Simulation summary

At the HSE06 level, C on Al's site next to Y on Al's site in α-Al2O3 (space group R-3c) (charge +2, spin 1/2, about C1 symmetry, nucleus: Al with 6 O at 1.82 to 2.00 Å, 1.82 Å from the atom with the most spin) (remark: the isotropic part lacks core polarization) shows an aluminum-27 A-tensor principal value closest to zero of -27.3 MHz, a principal ²⁷Al hyperfine coupling of second-largest magnitude of -31.7 MHz and a largest-magnitude principal component of A(²⁷Al) of -32.6 MHz.
According to HSE06, Ca on Al's site next to Ti on Al's site in wurtzite AlN (space group P63mc) (charge +1, spin 1/2, about C1 symmetry, nucleus: Al with 4 N at 1.86 to 1.94 Å, 1.94 Å from the atom with the most spin) (remark: the isotropic part lacks core polarization) has an aluminum-27 A-tensor principal value closest to zero of -19.3 MHz, a principal ²⁷Al hyperfine coupling of second-largest magnitude of -21.6 MHz and a largest-magnitude principal component of A(²⁷Al) of -22.5 MHz.